First-principles data

| crystal | symmetry | case | method | remark | result |
|---|---|---|---|---|---|
| a-InGaZnO$_4$ (low density, 5.24 g/cc) | - | O atom (neighbours Zn at 2.08 Å (which has 4 O), In at 2.16 Å (5 O), In at 2.17 Å (3 O), In at 2.28 Å (6 O); 3.81 Å from the defect) at an O vacancy holding one H (charge -1; as H on metal; the missing O was bonded to 2 In, 1 Ga and 1 Zn; nearest metals Zn at 1.8 Å, Ga at 1.9 Å, In at 2.0 Å, In at 2.6 Å and In at 3.8 Å) | r2SCAN ΔSCF | not checked against measurements; a learned potential made the glass; it may ionize in a larger cell; metals trap two of the electrons, and in HSE06 such forms are almost never as stable as charge +1; without the cell's charged background, about 0.2 eV higher per unit of positive charge | ΔBE(O 1s) relative to the O mean in the defect-free film -0.85 eV |
| α-cristobalite SiO$_2$(101) with 4.9 Q³ silanols/nm² | - | surface O atom (bonded to Si, and to B of the adsorbate; 0.3 Å below the adsorbate-free surface's top heavy atom) beside the adsorbed product of the step O-H* + B2H6 → O-B2H5* + H2, adsorbed at an areal density of 0.61/nm² | PBEsol ΔSCF on r2SCAN+rVV10 geometries | its lab check passed, but had no case like this; the product may have lower forms | O 1s binding energy (referenced to the vacuum level of the adsorbate-free surface, calibrated to one measured line) 538.15 eV; O 1s core-level shift with respect to the substrate line 0.21 eV |
| the reaction RuO(PhEt)* → RuO* + PhEt* on Ru(10-15) | - | PhEt: ethylbenzene | rev-vdW-DF2 | the barrier may be too low, as DFT didn't follow the whole path | d(Ru–C) at the transition state for the bond being cleaved 2.66 Å; magnitude of the imaginary vibrational wavenumber at the saddle point, slab kept rigid 62 cm-1; net Bader charge of the adsorbate at the transition state -0.87 e; ZPE difference between transition state and initial state 0.00 eV |
| 4H-silicon carbide | No. 186 | aluminum replacing silicon complexed with hydrogen in an interstitial position, 4H polytype, charge 0, Cs symmetry, local vibrational mode: the 2nd highest of 4, a bend or wag of H across its bond to C | PBEsol at r2SCAN's lattice | - | mode frequency (harmonic) 1398 cm-1 |